The (101̄1) surface plane of intermetallic Pd₂AuBi₄ (#166) (thickness t = 3.9 Å) was studied in mBEEF (remark: doubtful: it includes the strain energy of another functional's geometry), where its surface formation energy equals 0.3 J m⁻².
The (100) surface of Ba2TaAs3 (Cmcm) (6.4 Å film) was studied in DFT (r2SCAN), where its surface formation energy equals 0.6 J m⁻².
The (100) surface plane of SrCo₂N₂ (strontium cobalt nitride) (#140) (thickness t = 12.0 Å) was studied in DFT (r2SCAN), where its surface formation energy equals 2.1 J m⁻².
Within PET-OMat-S (machine-learned potential), the (010) surface plane of intermetallic Au₂GaSn₂ (#36) (thickness t = 19.4 Å) is found to have a surface formation energy of 0.4 J m⁻².
Within r²SCAN+rVV10, the (110) surface plane of intermetallic Co₃Ga₂Al (#123) (thickness t = 8.0 Å) (remark: doubtful: it includes the strain energy of another functional's geometry) is found to have a surface formation energy of 2.2 J m⁻².
The (100) surface plane of VCoGe (vanadium cobalt germanide) (#62) (thickness t = 8.9 Å) was studied in BEEF-vdW (remark: doubtful: it includes the strain energy of another functional's geometry), where its surface formation energy equals 2.2 J m⁻².
Within hybrid DFT (HSE06), the (110) surface plane of intermetallic Y₂ZnIn (#123) (thickness t = 5.1 Å) (remark: doubtful: it includes the strain energy of another functional's geometry) is found to have a surface formation energy of 1.1 J m⁻².
The (001) surface plane of Ca₃FeN₃ (calcium iron nitride) (#63) (thickness t = 7.4 Å) was studied in DFT-PBEsol, where its surface formation energy equals 0.9 J m⁻².
The (112̄0) surface plane of LiRuO₃ (lithium ruthenium oxide) (#167) (thickness t = 7.6 Å) was studied in hybrid DFT (HSE06) (remark: doubtful: it includes the strain energy of another functional's geometry), where its surface formation energy equals 0.7 J m⁻².
Within DFT (r2SCAN), the (010) surface plane of Al₂GaPSb₂ (#8) (thickness t = 10.5 Å) is found to have a surface formation energy of 0.7 J m⁻².
The (001) surface of TlO4Br (Pnma) (11.4 Å film) was studied in DFT (LDA) (remark: doubtful: it includes the strain energy of another functional's geometry), where its surface formation energy equals 0.2 J m⁻².
The (101̄0) surface plane of intermetallic Cu₄Zn₃Al₂ (#164) (thickness t = 7.2 Å) was studied in DFT (r2SCAN) (remark: doubtful: the cells may differ in a second way, such as a distortion that only some of them made, so their differences needn't come from the stated change), where its surface formation energy equals 1.2 J m⁻².
Within MEAM (force field), the (110) surface plane of intermetallic Co₄Ni (#87) (thickness t = 3.9 Å) is found to have a surface formation energy of 2.0 J m⁻².
Within hybrid DFT (HSE06), the (10-10) surface of NiAuIn2 (P-3m1) (7.2 Å film) (remark: doubtful: it includes the strain energy of another functional's geometry) is found to have a surface formation energy of 0.8 J m⁻².
The (112̄0) surface plane of intermetallic Ni₂CuAl₂ (#160) (thickness t = 8.0 Å) was studied in HSE03 (remark: doubtful: it includes the strain energy of another functional's geometry), where its surface formation energy equals 1.6 J m⁻².
Within DFT (LDA), the (11-20) surface of CdZn2S2Se (R3m) (3.9 Å film) (remark: doubtful: it includes the strain energy of another functional's geometry) is found to have a surface formation energy of 0.4 J m⁻².
The (110) surface of RbSnCl2I (P21/m) (9.2 Å film) was studied in DFT (r2SCAN), where its surface formation energy equals 0.1 J m⁻².
The (101̄0) surface plane of Ti₃Cu₄Ge₂ (titanium copper germanide) (#189) (thickness t = 10.6 Å) was studied in hybrid DFT (HSE06) (remark: doubtful: it includes the strain energy of another functional's geometry), where its surface formation energy equals 2.1 J m⁻².
The (010) surface of W4Ni3 (Cm) (6.6 Å film) was studied in DFT-PBEsol (remark: doubtful: the cell's symmetry or starting geometry may have kept it from a lower structure), where its surface formation energy equals 3.0 J m⁻².
The (100) surface plane of dititanium carbide (#62) (thickness t = 9.9 Å) was studied in r²SCAN+D3(BJ)-ATM, where its surface formation energy equals 3.0 J m⁻².
Within hybrid DFT (HSE06), the (101) surface of Ca3MgAg2 (P4/mmm) (10.4 Å film) (remark: doubtful: it includes the strain energy of another functional's geometry) is found to have a surface formation energy of 0.7 J m⁻².
The (100) surface plane of HfN₂OZr (#107) (thickness t = 4.0 Å) was studied in TM (remark: doubtful: it includes the strain energy of another functional's geometry), where its surface formation energy equals 1.1 J m⁻².
The (112̄0) surface plane of intermetallic MnIr₃ (#187) (thickness t = 8.0 Å) was studied in DFT-PBEsol (remark: doubtful), where its surface formation energy equals 3.4 J m⁻².
Within r²SCAN+SOC, the (110) surface plane of intermetallic TaPd₂Zn (#123) (thickness t = 6.0 Å) (remark: doubtful: it includes the strain energy of another functional's geometry) is found to have a surface formation energy of 2.0 J m⁻².
Within DFT (r2SCAN), the (100) surface plane of intermetallic Sr₂Ag₂In (#15) (thickness t = 5.1 Å) is found to have a surface formation energy of 0.6 J m⁻².
Within DFT (r2SCAN), the (001) surface of TiPd4 (I4/m) (3.8 Å film) is found to have a surface formation energy of 1.8 J m⁻².
Within DFT-PBEsol, the (100) surface of SrPdCuAsSb (P4/nmm) (4.5 Å film) is found to have a surface formation energy of 0.8 J m⁻².
Within hybrid DFT (HSE06), the (010) surface of Cd2ZnWO6 (P21/c) (5.5 Å film) is found to have a surface formation energy of 0.6 J m⁻².
The (100) surface of BaY2O2 (I4/mmm) (7.9 Å film) was studied in hybrid DFT (HSE06) (remark: doubtful: it includes the strain energy of another functional's geometry), where its surface formation energy equals 0.7 J m⁻².
Within hybrid DFT (HSE06), the (010) surface plane of CaZr₅N₆ (calcium zirconium nitride) (#12) (thickness t = 9.7 Å) (remark: doubtful: it includes the strain energy of another functional's geometry) is found to have a surface formation energy of 3.2 J m⁻².
The (100) surface plane of Ta₂NbSi₂ (tantalum niobium silicide) (#127) (thickness t = 13.4 Å) was studied in r²SCAN+rVV10 (remark: doubtful: it includes the strain energy of another functional's geometry), where its surface formation energy equals 2.8 J m⁻².
Within rev-vdW-DF2, the (001) surface plane of BaCuSe₂ (barium copper selenide) (#129) (thickness t = 9.4 Å) (remark: doubtful: it includes the strain energy of another functional's geometry) is found to have a surface formation energy of 0.4 J m⁻².